* Cd2BeSi2O7 (space group P-421m): r2SCAN meta-GGA calculated smallest valence-to-conduction band separation at the same k-point 3.21 eV
* YRhH4 (space group Cmcm): phonons alone in PBEsol, at 300 K electron MFP at 300 K 7.6 nm